Computed values

| formula | system | functional | remark | transition level above valence band of 4H-SiC (0/-1) [eV] | transition level below conduction band of 4H-SiC (0/-1) [eV] | transition level above valence band of amorphous SiO2 (0/-1) [eV] | transition level below conduction band of amorphous SiO2 (0/-1) [eV] |
|---|---|---|---|---|---|---|---|
| interstitial H near the interface of nitrided SiO2 on 4H-SiC(11-20) | distance to interface 2 = 1.5 Å, in a-SiO<sub>2</sub>, CN(N) = 1 at q = +1, CN(Si) = 1 at q = -1 | HSE06 | one site in one model; a metastable level; the defect moves or rebonds away from this site; this method missed its lab check | 1.61 | 1.53 | 4.20 | 3.28 |